Formula	Space group	Case	Theory	Result
Rh2PtGa	P4/mmm	on the lattice of Rh2PtSn	r2SCAN meta-GGA	average distance from each atom to its closest neighbor 2.781 Å; average distance from the Ga site to its 12 nearest neighbors 2.797 Å
Pb5Rh4Sn3	P-43m	uniaxial [110] strain of +2.4%, laterally clamped	r2SCAN meta-GGA	average distance from each atom to its closest neighbor 2.815 Å; d_min(Pb–first shell) 2.769 Å; maximum distance from Pb to its first-shell neighbors 3.303 Å
Al2As3In3P2	R3m	cell parameters taken from In3Ga2P2As3	r2SCAN meta-GGA	average distance from each atom to its closest neighbor 2.489 Å; average distance from the Al site to its 4 nearest neighbors 2.470 Å
SrMgZnGa2	I-4m2	+1.5% biaxial strain in the (110) plane, other dimensions held	r2SCAN meta-GGA	average distance from each atom to its closest neighbor 2.791 Å; d_min(Mg–first shell) 2.725 Å; maximum distance from Mg to its first-shell neighbors 2.725 Å
Ag2Cl6KY	R-3	cell parameters taken from KAg2BiCl6	r2SCAN meta-GGA	average distance from each atom to its closest neighbor 2.727 Å; average distance from the Y site to its 6 nearest neighbors 2.661 Å
HfMo3Nb	R3m	cell parameters taken from TaNbMo3	r2SCAN meta-GGA	average distance from each atom to its closest neighbor 2.710 Å; average distance from the Hf site to its 14 nearest neighbors 2.963 Å
GePdPt	P4/nmm	cell parameters taken from PdNiGe	r2SCAN meta-GGA	average distance from each atom to its closest neighbor 2.341 Å; average distance from the Pt site to its 8 nearest neighbors 2.504 Å
Al2BP3	I-4m2	+4.5% shear deformation between [110] and [001]	r2SCAN meta-GGA	average distance from each atom to its closest neighbor 2.191 Å; d_min(B–first shell) 2.080 Å; maximum distance from B to its first-shell neighbors 2.126 Å
CdPb3S2Se2	R3m	+2.4% shear deformation between [11-20] and [1-100]	HSE06 hybrid DFT	average distance from each atom to its closest neighbor 2.900 Å; d_min(Pb–first shell) 2.932 Å; maximum distance from Pb to its first-shell neighbors 3.067 Å
As3S6Sc	R3m	cell parameters taken from ScAs3Se6	r²SCAN+D3(BJ)	average distance from each atom to its closest neighbor 2.565 Å; average first-shell bond length around the S site 2.637 Å
molybdenum diarsenide	C2/m	cell parameters taken from TaAs2	r2SCAN meta-GGA	average distance from each atom to its closest neighbor 2.610 Å; average distance from the Mo site to its 11 nearest neighbors 2.853 Å
AlGaSc	Cmcm	cell parameters taken from ScAlSi	r2SCAN meta-GGA	average distance from each atom to its closest neighbor 2.640 Å; average distance from the Ga site to its 9 nearest neighbors 2.723 Å